Simulation summary

According to HSE06 on r²SCAN geometries, an In atom (neighbours O at 2.03, 2.16, 2.22 and 2.32 Å; H at 1.89 and 2.45 Å; nearest metal In at 3.13 Å; 1.89 Å from the defect) at an O vacancy holding two H (charge 0; as two H on metals; the missing O was bonded to 2 In and 1 Zn; nearest metals In at 2.0 Å, In at 2.4 Å, Zn at 3.2 Å, Ga at 3.3 Å and Ga at 3.6 Å) in am-InGaZnO4 (remark: such values missed their lab check, which had only other elements; a learned potential made the glass) has a ¹¹⁵In quadrupole coupling C_Q (eQV_zz/h) of -357 MHz and an EFG asymmetry parameter η of 0.39.

At the r2SCAN level, an In atom (bonded to 5 O at 2.09 to 2.20 Å) in amorphous phase of In-Ga-Zn-O with 2:1:1 cation stoichiometry (quenched structure 5, no defects) (remark: such values missed their lab check, which had only other elements; a learned potential made the glass) shows a ¹¹⁵In quadrupole coupling C_Q (eQV_zz/h) of 158 MHz and an EFG asymmetry parameter η of 0.83.

At the LAK on r²SCAN geometries level, an In atom (bonded to 6 O at 2.07 to 2.39 Å) in amorphous ternary oxide containing indium and gallium in a mole ratio of 1 to 5 (quenched structure 2, no defects) (remark: such values missed their lab check, which had only other elements; a learned potential made the glass) shows a ¹¹⁵In quadrupole coupling C_Q (eQV_zz/h) of 242 MHz.

At the LAK on r²SCAN geometries level, an In atom (bonded to 5 O; 3.71 Å from the defect) at interstitial H (charge -1; as H on metal; nearest metals In at 1.8 Å, In at 2.1 Å, Ga at 2.9 Å, In at 3.6 Å and In at 3.7 Å) in amorphous phase of In-Ga-Zn-O with 10:1:1 cation stoichiometry (remark: such values missed their lab check, which had only other elements; a learned potential made the glass; usually not the lowest form at this charge) shows a ¹¹⁵In quadrupole coupling C_Q (eQV_zz/h) of -281 MHz.

According to r2SCAN, an In atom (with a share of the trapped electrons; neighbours O at 2.11, 2.11, 2.26 and 2.42 Å; nearest metal Ga at 2.74 Å; 1.66 Å from the defect) at an O vacancy holding one H (charge -1; as H on metal; the missing O was bonded to 3 In and 1 Ga; nearest metals Ga at 1.3 Å, In at 1.7 Å, In at 2.6 Å, In at 2.6 Å and In at 3.7 Å) in amorphous In-Ga oxide (In:Ga = 3:1) (remark: such values missed their lab check, which had only other elements; a learned potential made the glass; metals trap two of the electrons, and in HSE06 such forms are almost never as stable as charge +1) has a ¹¹⁵In quadrupole coupling C_Q (eQV_zz/h) of -279 MHz and an EFG asymmetry parameter η of 0.65.

According to LAK on r²SCAN geometries, an In atom (bonded to 5 O; to 4 O without the defect; 3.22 Å from the defect) at interstitial H (charge +1; as a hydroxyl; nearest metals Ga at 2.4 Å, In at 2.5 Å, Ga at 2.7 Å, Ga at 2.8 Å and In at 3.2 Å) in amorphous In-Ga-Zn oxide (In:Ga:Zn = 2:2:1) (remark: such values missed their lab check, which had only other elements; a learned potential made the glass) has a ¹¹⁵In quadrupole coupling C_Q (eQV_zz/h) of -285 MHz.

At the LAK on r²SCAN geometries level, an In atom (bonded to 6 O at 2.18 to 2.31 Å) in amorphous phase of In-Ga-Zn-O with 5:1:3 cation stoichiometry (quenched structure 3, no defects) (remark: such values missed their lab check, which had only other elements; a learned potential made the glass) shows a ¹¹⁵In quadrupole coupling C_Q (eQV_zz/h) of -79 MHz.

At the r²SCAN with semicore states level, an In atom (bonded to 6 O at 2.13 to 2.29 Å) in am-In2O3 (quenched structure 2, no defects) (remark: such values missed their lab check, which had only other elements; a learned potential made the glass) shows a ¹¹⁵In quadrupole coupling C_Q (eQV_zz/h) of -225 MHz.